DFT results

## orthorhombic Sb2Se3 in Pnma, Ru on Sb's site, on the 4c site with 5 Se neighbours at a mean 2.84 Å
r²SCAN+rVV10 results
remark: this charge state isn't settled
d_min(Ru–Se), q = -1: 2.37 Å
distance of the Ru atom from the lattice site, charge -1: 0.28 Å
d_min(Ru–Se), q = -2: 2.47 Å
distance of the Ru atom from the lattice site, charge -2: 0.38 Å

## cristobalite-like germanium(IV) selenide in I-42d, no. 122, Ru replacing Ge
DD-RSH-CAM results
d_min(Ru–Se), q = +1: 2.29 Å
distance of the Ru atom from the lattice site, charge +1: 0.02 Å
d_min(Ru–Se), q = 0: 2.31 Å
distance of the Ru atom from the lattice site, charge 0: 0.01 Å
d_min(Ru–Se), q = -1: 2.34 Å
distance of the Ru atom from the lattice site, charge -1: 0.27 Å